Within transition-state theory on ωB97M-V//r2SCAN+rVV10, the reaction Ru(chd)(CO)3 → Ru(chd)(CO)2* + CO (Ru(chd)(CO)3 = tricarbonyl(1,3-cyclohexadiene)ruthenium) at a full inhibitor layer of acetic acid (bound by AcOH + OH* → C2H3O2* + H2O; 0.7 per nm²) on methylated a-SiO2 (SiOCH model) with 2.8 Si-CH3 and 1.4 OH per nm² (lateral cell area 1.45 nm², under 10 Pa of gas) (remark: not checked against measurements; one patch of a glass that a learned potential made; the slab may have a lower form; with estimated vibrations) is found to have a Arrhenius activation energy of desorption of the gaseous product (250 °C) of 0.21 eV and a log10 of the rate constant of desorption of the gaseous product in s⁻¹ (250 °C) of 12.6.